DFT results

## pentamolybdenum trisilicide(101) surface in #140, outer planes as cut: Si/Mo/MoSi/Mo at depths of 0.0/0.3/0.4/0.5 Å, axes: 9.7 × 9.7 × 4.9 Å
rev-vdW-DF2 results
remark: not checked against measurements
WF: 4.65 eV